1. (103)-oriented Ta2ZrC3 surface in Immm: r2SCAN meta-GGA workfunction 3.31 eV
2. Ti3O2 in R-3c, (10-14) surface: r2SCAN meta-GGA workfunction 2.98 eV
3. (100)-oriented TiCu3Te4 surface in P-43m: r2SCAN meta-GGA workfunction 4.91 eV
4. Ni4SnSb12 in Im-3, (310) surface, no spin: r2SCAN meta-GGA workfunction 4.45 eV
5. (210)-oriented Cr3Si-type PtMo3 surface: r2SCAN meta-GGA workfunction 4.50 eV
6. (001)-oriented Tb5As4S surface in I4/m: r2SCAN meta-GGA workfunction 3.39 eV
7. (111)-oriented NiSrGe2 surface in Cmcm, spin-unpolarized: r2SCAN meta-GGA workfunction 3.70 eV
8. (001)-oriented Nb2HfC3 surface in I4/mmm: r2SCAN meta-GGA workfunction 3.63 eV
9. (101)-oriented Ir5TiSc2B2 surface in P4/mbm: r2SCAN meta-GGA workfunction 3.63 eV
10. (110)-oriented Co4Fe5 surface in I4/mmm: r2SCAN meta-GGA workfunction 4.90 eV
11. (321)-oriented CsCl-type BiTh surface: r2SCAN meta-GGA workfunction 3.59 eV
12. (310)-oriented Ti6CSe2 surface in C2/m: r2SCAN meta-GGA workfunction 3.82 eV
13. (112)-oriented Cu2LaGe2 surface in I4/mmm: r2SCAN meta-GGA workfunction 4.02 eV
14. (001)-oriented Sc8C2N3 surface in C2/m: r2SCAN meta-GGA workfunction 4.33 eV
15. Ba2RhCu in P63/mmc, (0001) surface: r²SCAN+rVV10 workfunction 2.61 eV
16. (100)-oriented Tl3CdSr4 surface in I4/mmm: DFT (PBEsol) workfunction 2.99 eV
17. (101)-oriented AuSmSb2 surface in P4/nmm: r2SCAN meta-GGA workfunction 4.45 eV
18. (0001)-oriented PaCe6O12 surface in R-3: r2SCAN meta-GGA workfunction 2.77 eV
19. (10-1)-oriented AlAu4Cu5 surface in P-1: r2SCAN meta-GGA workfunction 4.76 eV
20. (211)-oriented InZnTi2 surface in P4/mmm: DFT (PBEsol) workfunction 4.14 eV
21. (001)-oriented Cr2CeSi2C surface in P4/mmm: r2SCAN meta-GGA workfunction 2.41 eV
22. (001)-oriented PtSc2 surface in Pnma: r2SCAN meta-GGA workfunction 3.07 eV
23. (110)-oriented half-Heusler PtMnSb surface: r2SCAN meta-GGA workfunction 4.60 eV
24. (0001)-oriented Pd2Rh3 surface in R-3m: r²SCAN+rVV10 workfunction 5.11 eV
25. (103)-oriented Cu2ZrSc3 surface in P4/mmm: r2SCAN meta-GGA workfunction 3.72 eV
26. (331)-oriented IrTcHf2 surface in Fm-3m: r2SCAN meta-GGA workfunction 4.05 eV
27. (21-30)-oriented CaCu5-type Cu5Sr surface: r2SCAN meta-GGA workfunction 3.20 eV
28. (211)-oriented Nb2TaB2 surface in P4/mbm: r2SCAN meta-GGA workfunction 3.95 eV
29. (311)-oriented In2Sc6O surface in Fm-3m: r2SCAN meta-GGA workfunction 3.47 eV
30. (112)-oriented In2NiY surface in Cmcm, spin-unpolarized: r2SCAN meta-GGA workfunction 4.00 eV
31. (010)-oriented AuCa3 surface in Pnma: r²SCAN+rVV10 workfunction 2.80 eV
32. (112)-oriented Cd2PdBa surface in Cmcm: r2SCAN meta-GGA workfunction 2.90 eV